Calculated properties

When a Co–Zn defect pair (Coᵢ–Zn_Si) in diamond cubic Si (spin-1/2 center with charge 0, near-Cs symmetry) is calculated with DFT-HSE06 (remark: the ground state is unsure; may be spin-contaminated), the total cobalt spin population is 1.71 electrons, the total silicon spin population is -0.65 electrons and the total zinc spin population is -0.06 electrons.